Q: What does HSE06 give for Mg2ZnCo2O5 (space group Imm2, #44)?
A: The magnetic moment is 0.60 Bohr magnetons per atom.

Q: What does HSE06 give for MnCr2Te4 (space group P-1, #2)?
A: The magnetic moment is 0.00 Bohr magnetons per atom.